First-principles data

[r2SCAN] CaGa2Bi (P4/mmm): first-neighbor distance r(Ca–Bi) = 3.23 angstrom, smallest gallium–gallium separation d_min = 3.23 angstrom